crystal  system  theory  remark  height of the only peak in the O K-edge absorption cross-section [Mb]
amorphous-phase InGaZnO4  O atom (neighbours Ga at 1.85 Å (which has 4 O), Ga at 1.89 Å (4 O), Zn at 1.93 Å (4 O)), pristine, quenched model 5, 1 eV broadening, energies calibrated against the measured ZnO peak  r²SCAN with a full core hole  not checked against measurements; a learned potential made the glass  1.29